First-principles data

Within r2SCAN+rVV10, GaInFr2I6 (space group #225) is found to have an electron density of states mass of 0.49 m_e, an effective density of conduction states at 300 K of 8.7e+18 per cm³, a distance to the next conduction band of 3.95 eV, a hole mass of 0.42 m_e, a hole density of states mass of 3.3 m_e and an effective density of valence states at 300 K of 1.5e+20 per cm³.

FrYSe2O8 (space group #147) was studied in r2SCAN shifted to the HSE06 gap, where its onset of direct absorption at 1 per μm equals 6.73 eV, its calculated onset above band gap equals 0.54 eV, its onset of direct absorption at 10 per μm equals 7.26 eV, its direct absorption at 589 nm equals 0.00 per μm and its efficiency of an ideal solar cell 0.5 μm thick by direct absorption equals 0.0 %.

TlFrH (space group #166) was studied in r2SCAN+rVV10, where its reflectance (450 nm) equals 39 %, its reflectance (550 nm) equals 36 %, its reflectance (633 nm) equals 37 % and its reflectance (650 nm) equals 39 %.

Tb2BaS4 (space group #62) was studied in r2SCAN+rVV10 (remark: 4f levels left out), where its energy above hull equals 0.0 meV/atom and its density equals 5.40 g/cm³. Experimentally, it has a density of 5.32 g/cm³ (CaFe2O4 type, X-ray density).

Within r²SCAN, Ga3CoHo8 (space group #186) is found to have a field gradient Vzz (Co) of 1.80 ×10²¹ V/m², a field gradient's asymmetry (Co) of 0.00, a quadrupole coupling size (Co) of 18.3 MHz, a highest NQR line (Co) of 3.93 MHz, a field gradient Vzz (Ga) of 3.46 ×10²¹ V/m² and a field gradient's asymmetry (Ga) of 0.67.

Ni2Tl2KF7 (space group #139) was studied in r2SCAN+U, where its energy above hull equals 0.0 meV/atom, its density equals 6.46 g/cm³ and its formation energy with spin-orbit coupling equals -2.311 eV/atom.

AlInSb2 (space group #160) was studied in GW (G₀W₀@r2SCAN), where its calculated least direct gap equals 1.29 eV, its quasiparticle weight at valence top equals 0.77, its quasiparticle weight at conduction bottom equals 0.78, its calculated band gap with spin-orbit coupling equals 1.06 eV and its calculated least direct gap with spin-orbit coupling equals 1.06 eV.

AlPtRhTi (space group #119) was studied in r²SCAN, where its permittivity at 633 nm (ε1) equals 18 and its permittivity at 633 nm (ε2) equals 25.

Within r²SCAN, In2RuZr6 (space group #189) is found to have a mean Bader charge (Zr) of 0.94 e, a mean Bader charge (Ru) of -2.42 e and a mean Bader charge (In) of -1.60 e.

Within r²SCAN, BaOCNI (space group #62) is found to have a mean electron mass of 0.83 electron masses.

Within r²SCAN, MnSc5 (space group #12) is found to have an energy of formation of 0.0 eV per atom.

AuSr2O3 (space group #71) was studied in r²SCAN, where its mean Bader basin volume (Sr) equals 16.8 Å³, its mean Bader basin volume (Au) equals 19.1 Å³ and its mean Bader basin volume (O) equals 14.5 Å³.

Within r²SCAN, Al2GaPd (space group #11) (remark: metallic, and in good metals electrons carry most of the heat) is found to have a bulk over shear modulus of 2.79, a longitudinal sound speed of 4.94 km/s, a transverse sound speed of 2.44 km/s, a mean sound speed of 2.74 km/s, a Debye temperature of 323 K and a minimum lattice thermal conductivity of 0.86 W/(m K).

Within r2SCAN+U, NpCs3F7 (space group #8) is found to have a nearest neighbours (Np–F) of 2.21 Å and a nearest neighbours (Cs–F) of 2.90 Å.

Within r²SCAN, Co2LaB6 (space group #71) is found to have a mean interband ε2 from 800 to 2500 nm of 27.

TiY2Rb2Se6 (space group #12) was studied in HSE, where its calculated least direct gap equals 1.90 eV, its calculated band gap with spin-orbit coupling equals 1.56 eV and its calculated least direct gap with spin-orbit coupling equals 1.76 eV.